First-principles data

Sc-first Y3Si5/Si interface with 1/3 In in plane 1 and a doping concentration of 2.5 × 10²⁰ cm⁻³ / r2SCAN / electron barrier 0.339 eV / Fermi level's depth in the slab's own bands 0.00 eV / log10 of the p-type contact resistivity -8.53 Ω cm²
Zr3Si5-contacted silicon with 1/3 Be occupancy of plane 2 at a doping level of 3×10²⁰/cm³ / r2SCAN / electron barrier 0.680 eV / Fermi level's depth in the slab's own bands 0.00 eV / log10 of the p-type contact resistivity -9.09 Ω cm²
Ti on 3-plane BeTe on GaAs(110) / PBE / electron barrier 1.05 eV / work of separation 0.698 J/m² / pinning slope S 0.37
Ti–GaP(110) junction with 3 ML of ZnS inserted at the interface / PBE / electron barrier 1.56 eV / log10 of the density of mid-gap states 13.00 per eV and cm² / work of separation 0.946 J/m² / pinning slope S 0.20